- Pd2CoNiSb8 in P-1: r²SCAN+rVV10 calculated energy gap 0.00 eV
- Ag₄Hg₂Sn₂SeS₃Te₄ in Cm, at p = 2 GPa: PBEsol mean atomic volume 27.2 A^3/atom
- Fr₃CuAg₂Bi₂ in P1̄, ordered P1̄ structure with 67% unlike-atom pairs: PBEsol mean atomic volume 37.5 A^3/atom
- Co₂PtNiSi₂ in P4̄m2: PBEsol lowest zone-center optical phonon frequency (negative if imaginary) 134.7 cm-1
- LaCo4Si in Cmmm: MACE-MPA-0 (machine-learned potential) formation enthalpy -0.28 eV per atom
- GdBi₂O₄Cl in P4/mmm: HSE06 (remark: without LO-TO splitting) highest Γ-point phonon frequency 550 cm-1
- Al₅GaP₅As in Pmm2, shear strain of +2.25% between the [001] and [010] directions: HSE06 effective mass of electrons 0.31 mₑ
- CaSnO₃ in I4/mcm, same cell size and shape as SrSnO₃: GAM calculated minimum direct band gap 1.510 eV
- TaWSi in P-62m: PBEsol mean atomic volume 15.1 A^3/atom
- Ca₂Au₄AgSn₃ in P4̄m2: PBEsol formation enthalpy -0.47 eV per atom
- C₆Br₆ in P2₁/c: r²SCAN+D3(BJ) effective mass of electrons 0.64 mₑ
- C₄H₅IN₂O in P1̄: HSE06+D3 calculated minimum direct band gap 4.943 eV